At the r²SCAN level, monoclinic Bi₃TiTaO₉ (space group P2₁) shows a n(Bi 6s) per atom summed over filled states of 1.8, a Bi 6s-band center vs. VBM (occupied states) of -8.04 eV, a n(Bi 6p) per atom summed over filled states of 1.3, a Bi 6p-band center vs. VBM (occupied states) of -3.61 eV, a n(Ti 3d) per atom summed over filled states of 2.0 and a Ti 3d-band center vs. VBM (occupied states) of -3.16 eV.